DFT results

Ta2PtCu [P4/mmm]
functional: SevenNet-l3i5 (machine-learned potential)
volume: 16.1 Å³/atom

Al5P4As [I-4], +1.2% uniaxial strain along [001]
functional: PBE+D3(BJ)
volume: 20.8 Å³/atom